Computed values

We ran rev-vdW-DF2 on Sc$_{2}$Pd$_{5}$Au$_{5}$ (C2/m) and found that its near-Fermi-level density of states (DOS, window half-width ≈ 0.4 eV) is 0.330 states/eV per atom.

When NbWSe$_{4}$ (Pm) is calculated with LDA, the near-Fermi-level density of states (DOS, window half-width ≈ 0.4 eV) is 0.486 states/eV per atom.

When Zr4IrPt7Ag4 (C2) (far pair) is calculated with r²SCAN+SOC, the near-Fermi-level density of states (DOS, window half-width ≈ 0.4 eV) is 0.370 states/eV per atom.

We ran TM on a substitutional Hg impurity at the Au site in Mg$_{2}$AuGa$_{2}$ (C2/m) (sublattice concentration 1/6) and found that its near-Fermi-level density of states (DOS, window half-width ≈ 0.4 eV) is 0.311 states/eV per atom.

We ran r²SCAN on a substitutional Pb impurity at the Cu site (6-fold site) in BaCu$_{4}$P$_{2}$ (R$\bar{3}$m) (sublattice concentration 1/16) and found that its near-Fermi-level density of states (DOS, window half-width ≈ 0.4 eV) is 0.216 states/eV per atom.

We ran PBEsol on neutral interstitial O ($\mathrm{O_{i}}$) in rhombohedral B$_2$CrO$_6$Zn (R$\bar{3}$) (supercell of 40 atoms) and found that its near-Fermi-level density of states (DOS, window half-width ≈ 0.4 eV) is 0.310 states/eV per atom, its spin polarisation near the Fermi level is 99.78 %, its net magnetic moment of the simulation cell (spin only) is 8 Bohr magnetons and its largest on-site spin moment is 1.885 Bohr magnetons.

When Sr$_{3}$Zr$_{2}$RuO$_{9}$ (P4/mmm) is calculated with r²SCAN+D3(BJ)-ATM, the near-Fermi-level density of states (DOS, window half-width ≈ 0.4 eV) is 0.132 states/eV per atom, the spin polarisation near the Fermi level is -82.10 % and the largest on-site spin moment is 1.263 Bohr magnetons.

We ran r²SCAN+rVV10+SOC on TaNb$_{2}$AlB$_{8}$ (P6/mmm) and found that its near-Fermi-level density of states (DOS, window half-width ≈ 0.4 eV) is 0.239 states/eV per atom.

When a neutral Fe vacancy in Ta$_{6}$VFe (I4/mmm) (periodic cell with 32 atoms) is calculated with r²SCAN+rVV10, the near-Fermi-level density of states (DOS, window half-width ≈ 0.4 eV) is 1.053 states/eV per atom.

When MnFe5CoNi5 (P4mm) is calculated with LDA, the near-Fermi-level density of states (DOS, window half-width ≈ 0.4 eV) is 1.144 states/eV per atom, the spin polarisation near the Fermi level is -4.10 % and the largest on-site spin moment is 2.364 Bohr magnetons.

We ran PBEsol on Ag$_{14}$InSn (P4/mmm) and found that its near-Fermi-level density of states (DOS, window half-width ≈ 0.4 eV) is 0.282 states/eV per atom.

We ran r²SCAN on CoNiB$_{2}$ (Pmc2$_{1}$) and found that its near-Fermi-level density of states (DOS, window half-width ≈ 0.4 eV) is 0.476 states/eV per atom, its Hill-averaged shear modulus G$_{H}$ is 137.7 GPa, its Young's modulus (Voigt–Reuss–Hill average) is 358.2 GPa, its mixing energy relative to CoB and NiB in the Pnma structure is 14.27 meV per atom, its polycrystalline Poisson's ratio ν (Hill average) is 0.300 and its longitudinal sound speed in the polycrystalline material is 8.044 km/s.

We ran r²SCAN on TiRhCu$_{2}$ (I4/mmm) and found that its near-Fermi-level density of states (DOS, window half-width ≈ 0.4 eV) is 0.396 states/eV per atom.

We ran HISS on ZrTi$_{3}$C$_{2}$ (P$\bar{3}$m1) and found that its near-Fermi-level density of states (DOS, window half-width ≈ 0.4 eV) is 0.491 states/eV per atom.

We ran PBEsol on a substitutional Pb impurity at the In site (site 3 of 3) in Ba$_{2}$Ag$_{3}$In$_{4}$Ga (C222) (sublattice concentration 1/12) and found that its near-Fermi-level density of states (DOS, window half-width ≈ 0.4 eV) is 0.537 states/eV per atom.

We ran OFR2 on a substitutional La impurity at the Ca site (next to 3 Ba, 1 Ca and 4 Sr) in Ba$_{2}$Sr$_{2}$Ca$_{3}$ (R$\bar{3}$m) (sublattice concentration 1/12) and found that its near-Fermi-level density of states (DOS, window half-width ≈ 0.4 eV) is 1.485 states/eV per atom.